| crystal | symmetry | method | ε′(633 nm) | imaginary part of the dielectric constant at a wavelength of 633 nm |
|---|---|---|---|---|
| TaCoP₂ | Pnma, no. 62 | r2SCAN meta-GGA | 9.7 | 16 |
| Ni3Pd2Ga8 | Cmmm | r2SCAN meta-GGA | -6.1 | 11 |